First-principles data

L12 Pd₃Fe (space group Pm3̄m), gold-for-palladium substitution, on 1 of 24 sublattice sites
functional: GGA-PBEsol
density of states within about 0.4 eV of the Fermi energy: 1.051 states/eV per atom
spin polarization around the Fermi energy: -53.41 %
maximum local spin moment: 3.303 μB

RhIr₃Y₂ (space group R3̄m), ruthenium-for-rhodium substitution, on 1 of 4 sublattice sites
functional: r²SCAN
density of states within about 0.4 eV of the Fermi energy: 0.751 states/eV per atom

Pt₄S₄Se₃Te (space group P3m1), chromium-for-platinum substitution (next to 6 Se), on 1 of 12 sublattice sites
functional: r2SCAN+rVV10
density of states within about 0.4 eV of the Fermi energy: 0.166 states/eV per atom
spin polarization around the Fermi energy: 9.02 %
net μ_spin per cell: 2.867 μB
maximum local spin moment: 3.019 μB

NiAg2Cu2Al5 (space group Cm)
functional: MS-PBEl
density of states within about 0.4 eV of the Fermi energy: 0.240 states/eV per atom

Sn₂GaIn (space group P4/mmm), cadmium-for-gallium substitution, on 1 of 8 sublattice sites
functional: r2SCAN+D3(BJ)-ATM
remark: doubtful: the cells may differ in a second way, such as a distortion that only some of them made, so their differences needn't come from the stated change
density of states within about 0.4 eV of the Fermi energy: 0.443 states/eV per atom

Bi₃La₈Te₄Se (space group R3̄m), iodine-for-tellurium substitution (site 2 of 2), on 1 of 8 sublattice sites
functional: HISS
density of states within about 0.4 eV of the Fermi energy: 0.426 states/eV per atom

Sc₃As₂S (space group C2/m)
functional: HSE12s
density of states within about 0.4 eV of the Fermi energy: 0.252 states/eV per atom

IrCs₂ClBr₅ (space group I4mm), neutral antisite chlorine on the bromine sublattice (site 2 of 2), periodic cell with 36 atoms
functional: GGA-PBEsol
density of states within about 0.4 eV of the Fermi energy: 0.678 states/eV per atom
spin polarization around the Fermi energy: -28.50 %
net μ_spin per cell: 3.951 μB
maximum local spin moment: 0.524 μB

MoW₃ (space group P4/mmm), neutral interstitial hydrogen, periodic cell with 32 atoms
functional: HSE06
density of states within about 0.4 eV of the Fermi energy: 0.362 states/eV per atom

CuIr₃ (space group C2/m), neutral interstitial carbon, periodic cell with 36 atoms
functional: r2SCAN+SOC
density of states within about 0.4 eV of the Fermi energy: 0.812 states/eV per atom

Sn₄AgAuNi₂ (space group C2/m)
functional: HISS
density of states within about 0.4 eV of the Fermi energy: 0.316 states/eV per atom

In₂SnTe₄ (space group C2/m)
functional: LDA
density of states within about 0.4 eV of the Fermi energy: 0.314 states/eV per atom

Sn₃InCuAu (space group P3m1), neutral missing indium atom (next to 1 Au, 1 Cu and 6 Sn), periodic cell with 36 atoms
functional: vdW-DF-C09
density of states within about 0.4 eV of the Fermi energy: 0.404 states/eV per atom

PdCoZr₄ (space group P4/mcc)
functional: optPBE-vdW
density of states within about 0.4 eV of the Fermi energy: 1.162 states/eV per atom

GaSc₂YC (space group P4/mmm)
functional: r²SCAN
density of states within about 0.4 eV of the Fermi energy: 0.265 states/eV per atom
modulus of rigidity (Hill average): 83.00 GPa
Hill-averaged Young's modulus: 194.2 GPa
elastic tensor component C11: 221.3 GPa
elastic tensor component C12: 47.96 GPa
elastic tensor component C13: 29.79 GPa

Al₆Zn₂Sr (space group P4/mmm), potassium-for-strontium substitution, on 1 of 4 sublattice sites
functional: HSE06
density of states within about 0.4 eV of the Fermi energy: 0.349 states/eV per atom

L12 Ir₃Ti, cadmium-for-iridium substitution, on 1 of 24 sublattice sites
functional: PBEsol+SOC
density of states within about 0.4 eV of the Fermi energy: 0.681 states/eV per atom

Al₈Ir₄CuFe (space group Pmmm)
functional: r²SCAN
density of states within about 0.4 eV of the Fermi energy: 0.345 states/eV per atom
formation energy referenced to the P4/mmm phases of FeIr₂Al₄ and CuIr₂Al₄: -1.329 meV per atom

Al₄NiIr₂Ru (space group P4mm), copper-for-iridium substitution (14-fold site), on 1 of 8 sublattice sites
functional: MS-PBEl
density of states within about 0.4 eV of the Fermi energy: 0.299 states/eV per atom

Sn₃Ti₃Zr₂Hf (space group Amm2)
functional: r2SCAN+SOC
density of states within about 0.4 eV of the Fermi energy: 0.669 states/eV per atom
formation energy referenced to the P6̄2m phases of ZrTiSn and HfTiSn: 0.350 meV per atom

Cu13Zn3 (space group P-6m2), Mg substituting for Zn (site 2 of 2), 1 in 9
functional: GGA-PBEsol
density of states within about 0.4 eV of the Fermi energy: 0.287 states/eV per atom

In₃Rh₂Sc₃ (space group P6̄2m), iridium-for-rhodium substitution, on 1 of 6 sublattice sites
functional: LDA
density of states within about 0.4 eV of the Fermi energy: 0.625 states/eV per atom

δ-chromium, lutetium on a lattice site (14-fold site), 12.5% Lu doping
functional: r²SCAN
density of states within about 0.4 eV of the Fermi energy: 1.056 states/eV per atom

Rh₃Ir (space group I4/mmm), ruthenium-for-rhodium substitution (site 1 of 2), on 1 of 24 sublattice sites
functional: r2SCAN+rVV10
density of states within about 0.4 eV of the Fermi energy: 1.130 states/eV per atom